Simulation summary

* RbKAuSb (Ama2, #40): DFT-r2SCAN mean electronic relative permittivity 6.580, long-wavelength refractive index (mean over directions) 2.565